Calculated properties

Task: estimate the r²SCAN result for Pt2Co3La8 [C2/m].
Answer: computed band gap 0.00 eV